- F6 Mg1 Mn1 Rb2 (space group Fm-3m), Ca-for-Mg substitution, 1 in 4: vdW-DF net spin magnetic moment per cell 20 μ_B, maximum site-projected spin moment 4.625 μ_B